{"compound": "α-cristobalite SiO2(101) surface with 4.9 single silanol groups/nm²", "system": "reaction O-GeCl3* + H2O → O-GeCl2(OH)* + HCl (co-reactant's ligand exchange; following O-H* + GeCl4 → O-GeCl3* + HCl; the grafted Ge is bonded to one O of the surface), 1.63 nm² cell", "method": "transition-state theory on HSE06-D3(BJ)//r2SCAN+rVV10", "remark": "r2SCAN+rVV10 missed its lab check on barriers", "log10 of the rate constant (s⁻¹) for reaction from the adsorbed state at 300 °C": 3.8, "log10 of the rate constant (s⁻¹) for reaction from the adsorbed state at 400 °C": 4.8}